Formula  Case  Theory  Remark  Result
amorphous SiO2 with 4.1 Si-CH3 groups/nm²  reaction aniline → NHPh* + H* (by N-H scission, opening one of the surface's Si-O bonds), cell footprint 1.45 nm², gas pressure set to 10 Pa  transition-state theory on HSE06-D3(BJ)//r2SCAN+rVV10  r2SCAN+rVV10 missed its lab check on sticking probabilities; may include the release of crowding strain; one patch of a glass that a learned potential made; the saddle covers only part of the step; the slab may have a lower form  Ea(from adsorbed state, 250 °C) in the Arrhenius rate law 1.14 eV; base-10 logarithm of the unimolecular rate constant from the adsorbed state in s⁻¹ at 250 °C 0.6; log kb (base 10, backward reaction, s⁻¹) at 250 °C 5.0; lg(rf / s⁻¹) per site, reverse reaction excluded, T = 250 °C -4.1
bare (111) face of copper  reaction C2H5O* + H2 → EtOH + H* at a full inhibitor layer of ethanol (bound by EtOH → C2H5O* + ½ H2; 4.7 per nm²), cell footprint 1.48 nm², gas pressure set to 10 Pa  transition-state theory on optB88-vdW//r2SCAN+rVV10  r2SCAN+rVV10 missed its lab check on layers' densities and losses  Ea(from adsorbed state, 250 °C) in the Arrhenius rate law 0.51 eV; base-10 logarithm of the unimolecular rate constant from the adsorbed state in s⁻¹ at 250 °C 4.7; log kb (base 10, backward reaction, s⁻¹) at 250 °C 5.4; −kB d ln k_des/d(1/T) of the gaseous product at 250 °C 0.49 eV; log10 k_des (k_des in s⁻¹) for the gaseous product at 250 °C 11.7; lg of the reactive collision probability at the surface at 250 °C -7.5
bare W(110)  reaction [S]* + Mo(NMe2)4 → NMe2* + [S]Mo(NMe2)3* (Mo(NMe2)4 = tetrakis(dimethylamido)molybdenum) at a full inhibitor layer of butanethiol (bound by BuSH → C4H9* + S* + ½ H2; 2.7 per nm²), 1.48 nm² cell, gas at 10 Pa  transition-state theory on rev-vdW-DF2//r2SCAN+rVV10  not checked against measurements; from a constrained structure, not a true saddle; the top may be a constrained point on the way into the layer; with estimated vibrations  Ea(from adsorbed state, 250 °C) in the Arrhenius rate law 0.95 eV; base-10 logarithm of the unimolecular rate constant from the adsorbed state in s⁻¹ at 250 °C 2.9; log kb (base 10, backward reaction, s⁻¹) at 250 °C 8.4; lg(rf / s⁻¹) per site, reverse reaction excluded, T = 250 °C -4.2
bare Ru(0001)  reaction HfCl4 → HfCl3* + Cl* at a full inhibitor layer of 1-hexyne (bound by BuCCH → C6H9* + ½ H2; 6.3 per nm²), 1.57 nm² cell, gas at 10 Pa  transition-state theory on optB88-vdW//r2SCAN+rVV10  not checked against measurements; from a constrained structure, not a true saddle; the inhibitors move aside, over an unknown barrier; with estimated vibrations  Ea(from adsorbed state, 250 °C) in the Arrhenius rate law 6.49 eV; base-10 logarithm of the unimolecular rate constant from the adsorbed state in s⁻¹ at 250 °C -50.5; lg of the reactive collision probability at the surface at 250 °C -63.7
clean TiN(100)  reaction Ru(EtCp)(dmpd) → Ru(EtCp)* + dmpd* (Ru(EtCp)(dmpd) = (2,4-dimethylpentadienyl)(ethylcyclopentadienyl)ruthenium) at a full inhibitor layer of acetic acid (bound by AcOH → C2H3O2* + ½ H2; 5.6 per nm²), less one molecule per cell,, cell footprint 1.78 nm², gas pressure set to 10 Pa  transition-state theory on optB88-vdW//r2SCAN+rVV10  not checked against measurements; from a constrained structure, not a true saddle; with estimated vibrations  Ea(from adsorbed state, 250 °C) in the Arrhenius rate law 3.15 eV; base-10 logarithm of the unimolecular rate constant from the adsorbed state in s⁻¹ at 250 °C -16.8; lg of the reactive collision probability at the surface at 250 °C -22.8
a-Al2O3 with a surface OH coverage of 7.2 per nm²  reaction [C6H6N]* + MoCp2H2 → H* + [C6H6N]MoH(C5H5)2 (MoCp2H2 = bis(cyclopentadienyl)dihydridomolybdenum) at a full inhibitor layer of aniline (bound by aniline + OH* → C6H6N* + H2O; 4.5 per nm²), less one molecule per cell,, cell footprint 1.11 nm², gas pressure set to 10 Pa  transition-state theory on r2SCAN+rVV10  not checked against measurements; from a constrained structure, not a true saddle; one patch of a glass that a learned potential made; the slab has a lower form; with estimated vibrations  Ea(from adsorbed state, 250 °C) in the Arrhenius rate law 2.98 eV; log10(ν / s⁻¹) of the reaction out of the adsorbed state at 250 °C 12.3; base-10 logarithm of the unimolecular rate constant from the adsorbed state in s⁻¹ at 250 °C -16.4; lg of the reactive collision probability at the surface at 250 °C -28.0
a-Si3N4 slab terminated by NH2 (4.3 nm⁻²) and NH (4.3 nm⁻²)  reaction N-H* + MoO2Cl2 → N-MoO2Cl* + HCl at a full inhibitor layer of butanoic acid (bound by nPrCOOH + NH2* → C4H7O2* + NH3; 4.3 per nm²), cell footprint 1.16 nm², gas pressure set to 10 Pa  transition-state theory on rev-vdW-DF2//r2SCAN+rVV10  not checked against measurements; its edge-sharing tetrahedra may be unusually reactive; one patch of a glass that a learned potential made; the slab has a lower form; with estimated vibrations  Ea(from adsorbed state, 400 °C) in the Arrhenius rate law 1.46 eV; base-10 logarithm of the unimolecular rate constant from the adsorbed state in s⁻¹ at 400 °C 2.3; log kb (base 10, backward reaction, s⁻¹) at 400 °C 7.7; −kB d ln k_des/d(1/T) of the gaseous product at 400 °C 0.42 eV; log10 k_des (k_des in s⁻¹) for the gaseous product at 400 °C 12.1; lg of the reactive collision probability at the surface at 400 °C -9.6
bare (110) face of molybdenum  reaction Mo(PhEt)2 → C16H19Mo* + H* (by C-H scission; Mo(PhEt)2 = bis(ethylbenzene)molybdenum) at a full inhibitor layer of butanal (bound by butanal → C4H7O* + ½ H2; 5.9 per nm²), cell footprint 1.54 nm², gas pressure set to 10 Pa  transition-state theory on rev-vdW-DF2//r2SCAN+rVV10  not checked against measurements; an unconfirmed saddle; with estimated vibrations  Ea(from adsorbed state, 250 °C) in the Arrhenius rate law 2.83 eV; base-10 logarithm of the unimolecular rate constant from the adsorbed state in s⁻¹ at 250 °C -14.8; log kb (base 10, backward reaction, s⁻¹) at 250 °C 8.2; lg of the reactive collision probability at the surface at 250 °C -28.8
a-HfO2 with a surface OH coverage of 6.7 per nm²  reaction C4H10O3P* + H2O → BuPO3H2 + OH* at a full inhibitor layer of butylphosphonic acid (bound by BuPO3H2 + OH* → PC4H10O3* + H2O; 3.3 per nm²), cell footprint 1.19 nm², gas pressure set to 10 Pa  transition-state theory on HSE06-D3(BJ)//r2SCAN+rVV10  r2SCAN+rVV10 missed its lab check on layers' densities and losses; includes a rearrangement of the surface; one patch of a glass that a learned potential made; the saddle may be that of another motion  Ea(from adsorbed state, 250 °C) in the Arrhenius rate law 0.97 eV; base-10 logarithm of the unimolecular rate constant from the adsorbed state in s⁻¹ at 250 °C 4.7
clean NiAl(110)  reaction Hf(NMe2)4 → C8H23HfN4* + H* (by C-H scission; Hf(NMe2)4 = tetrakis(dimethylamido)hafnium) at a full inhibitor layer of aniline (bound by aniline → C6H6N* + ½ H2; 4.3 per nm²), less one molecule per cell,, cell footprint 0.92 nm², gas pressure set to 10 Pa  transition-state theory on rev-vdW-DF2//r2SCAN+rVV10  not checked against measurements; crowded by its periodic images; with estimated vibrations  Ea(from adsorbed state, 250 °C) in the Arrhenius rate law 1.40 eV; base-10 logarithm of the unimolecular rate constant from the adsorbed state in s⁻¹ at 250 °C -4.9
a-TiO2 with a surface OH coverage of 4.1 per nm²  reaction O-H* + Hf(NMe2)4 → O-Hf(NMe2)3* + HNMe2 (Hf(NMe2)4 = tetrakis(dimethylamido)hafnium) at a full inhibitor layer of pyridine (bound by pyridine + H* → C5H6N*; 1.4 per nm²), less one molecule per cell,, cell footprint 1.46 nm², gas pressure set to 10 Pa  transition-state theory on optB88-vdW//r2SCAN+rVV10  not checked against measurements; from a constrained structure, not a true saddle; one patch of a glass that a learned potential made; with estimated vibrations  Ea(from adsorbed state, 250 °C) in the Arrhenius rate law 0.06 eV; base-10 logarithm of the unimolecular rate constant from the adsorbed state in s⁻¹ at 250 °C 12.5; log kb (base 10, backward reaction, s⁻¹) at 250 °C 3.1; lg of the reactive collision probability at the surface at 250 °C 0.0
H-terminated Si(110) (one H per top-layer Si atom)  reaction Si-H* + AsH3 → Si-AsH2* + H2, cell footprint 1.25 nm², gas pressure set to 10 Pa  transition-state theory on optB88-vdW//r2SCAN+rVV10  r2SCAN+rVV10 missed its lab check on sticking probabilities  Ea(from adsorbed state, 250 °C) in the Arrhenius rate law 1.91 eV; base-10 logarithm of the unimolecular rate constant from the adsorbed state in s⁻¹ at 250 °C -6.8; log kb (base 10, backward reaction, s⁻¹) at 250 °C -11.4; lg of the reactive collision probability at the surface at 250 °C -19.8